First-principles data

zinc-blende BP, platinum dopant on a boron site (Pt_B), 1 in 27 | DFT-PBEsol (remark: doubtful) | calculated largest gap near EF 0.213 eV; vs observed: undoped BP (F-43m): band gap = 2.0 eV (298 K)
HfGeSi₂O₈ (space group Cmm2), sulfur dopant on an oxygen site (S_O) (next to 1 Ge, 1 Hf and 1 Si), 1 in 16 | DFT-HSE06 | calculated largest gap near EF 4.347 eV | calculated highest occupied to lowest unoccupied eigenvalue gap 4.347 eV